GaVO₃ [P2₁/m, monoclinic] | DFT (r2SCAN) | site-averaged V spin moment (incl. induced contributions) 1.9 μ_B
Cr3SeI6Br [P3m1] | r²SCAN+U+rVV10 | site-averaged Cr spin moment (incl. induced contributions) 3 μ_B
Y3ScZn2 [P4/mmm] | DFT (r2SCAN) | site-averaged Sc spin moment (incl. induced contributions) 2.28 μ_B
CsKMnBr4 [P21/m] | r²SCAN+U+rVV10 | site-averaged Mn spin moment (incl. induced contributions) 5 μ_B
Na₃Ca₂PdO₆ [C2/m, monoclinic] | DFT (r2SCAN) | site-averaged Pd spin moment (incl. induced contributions) 1 μ_B
MgMnGa₂O₆ [R3, rhombohedral] | r²SCAN+U | site-averaged Mn spin moment (incl. induced contributions) 3 μ_B
BaSrIrO₄ [I4mm, tetragonal] | DFT (r2SCAN) | site-averaged Ir spin moment (incl. induced contributions) 0.93 μ_B
K₃ReF₈ [P6₃mc, hexagonal] | DFT (r2SCAN) | site-averaged Re spin moment (incl. induced contributions) 2 μ_B
ScCoSb [P63mc] | DFT (r2SCAN) | site-averaged Co spin moment (incl. induced contributions) 0.91 μ_B
CuC₆O₆S₂F₄·6H₂O [P-1, triclinic] | r²SCAN+rVV10 | site-averaged Cu spin moment (incl. induced contributions) 1 μ_B
Ca₂RhRuO₆ [P2₁/c, monoclinic] | DFT (r2SCAN) | site-averaged Ru spin moment (incl. induced contributions) 3 μ_B
Na3Mn2SbO6 [C2/m] | r²SCAN+U | site-averaged Mn spin moment (incl. induced contributions) 5 μ_B
Bi₂FeAlO₆ [R3, rhombohedral] | r²SCAN+U | site-averaged Fe spin moment (incl. induced contributions) 5 μ_B
V₂RhPd [P4/mmm, tetragonal] | DFT (r2SCAN) (remark: With all its spins parallel, the crystal lies 21 meV per spin above this order in r2SCAN, which is far less than in the model. So its spins don't follow the model, and none of these values can be relied on) | site-averaged V spin moment (incl. induced contributions) 0.90 μ_B
Hf₃Zr₃CrBi₂ [P-62m, hexagonal] | DFT (r2SCAN) | site-averaged Cr spin moment (incl. induced contributions) 2.6 μ_B
KGdSeS [R3m, rhombohedral] | r²SCAN+rVV10 | site-averaged Gd spin moment (incl. induced contributions) 7 μ_B
SrScRuO₆ [P312, trigonal] | DFT (r2SCAN) | site-averaged Ru spin moment (incl. induced contributions) 0.99 μ_B
GdCdTiSbO₇ [Imma, orthorhombic] | DFT (r2SCAN) | site-averaged Gd spin moment (incl. induced contributions) 7 μ_B
manganese(IV) selenite [P2₁/c, monoclinic] | r²SCAN+U | site-averaged Mn spin moment (incl. induced contributions) 3 μ_B
Ti₂NiAl₃ [P6₃/mmc, hexagonal] | DFT (r2SCAN) | site-averaged Ti spin moment (incl. induced contributions) 1.27 μ_B
C₇H₁₁MnN₂O₄P [P2₁, monoclinic] | r²SCAN+rVV10 | site-averaged Mn spin moment (incl. induced contributions) 5 μ_B
Ta₂Co₃P [P6₃/mmc, hexagonal] | DFT (r2SCAN) | site-averaged Ta spin moment (incl. induced contributions) 0.18 μ_B | site-averaged Co spin moment (incl. induced contributions) 0.14 μ_B
CaVF₅ [P2₁/c, monoclinic] | r²SCAN+U | site-averaged V spin moment (incl. induced contributions) 2 μ_B
AgMnO₂ [Cmcm, orthorhombic] | DFT (r2SCAN) | site-averaged Mn spin moment (incl. induced contributions) 3.93 μ_B